formula  symmetry  theory  self-trapping energy of the hole polaron [eV]  depth of the hole polaron level [eV]
Sr2Sb2O7  Imma  r²SCAN  0.48  1.53
cubic Zn<sub>4</sub>B<sub>6</sub>O<sub>12</sub>S  #217  r2SCAN+rVV10  0.57  1.61
orthorhombic Be<sub>2</sub>P<sub>2</sub>O<sub>7</sub>  #31  r²SCAN  1.16  2.69
orthorhombic MgTeO<sub>3</sub>  #62  r2SCAN+rVV10  0.31  1.13
Zr(HPO3)2  P-3m1  r2SCAN+rVV10  0.50  1.72
HfB2O5  P21/c  r²SCAN  0.72  1.92
CaBiO2Cl  Cmcm  r2SCAN+rVV10  0.35  1.14
hexagonal Bi<sub>2</sub>Si<sub>3</sub>O<sub>9</sub>  #176  r²SCAN  0.31  1.60
trigonal Ti(HPO<sub>3</sub>)<sub>2</sub>  #147  r2SCAN+rVV10  0.71  1.98
Bi2SiO5  Cmc21  r²SCAN  0.32  1.11
KAuF6  R-3  r²SCAN  0.59  1.53
perovskite KMgF<sub>3</sub>  #221  r²SCAN  1.34  4.05
orthorhombic CsBi<sub>2</sub>F<sub>7</sub>  #65  r²SCAN  0.60  2.05
orthorhombic BiCl<sub>3</sub>  #62  r2SCAN+rVV10  0.83  2.53
cubic Sr<sub>2</sub>TiGeO<sub>6</sub>  #225  r²SCAN  0.20  1.21
orthorhombic CaZrO<sub>3</sub>  #62  r²SCAN  0.70  1.92
monoclinic LuScO<sub>2</sub>Cl<sub>2</sub>  #10  r2SCAN+rVV10  0.37  1.58
ScGa(PO4)2  I-4m2  r²SCAN  0.74  2.39
rhombohedral NaAuF<sub>6</sub>  #148  r²SCAN  0.59  1.37
monoclinic Na<sub>2</sub>(NO<sub>3</sub>)I  #13  r²SCAN  0.68  1.96
cubic perovskite RbMgF3  Pm-3m  r²SCAN  1.31  4.02
CaAl2ThO6  Pmc21  r²SCAN  0.66  1.85
ZnBeO2  Pna21  r²SCAN  0.21  0.79
monoclinic Y<sub>2</sub>ScO<sub>3</sub>Br<sub>3</sub>  #12  r2SCAN+rVV10  0.47  1.68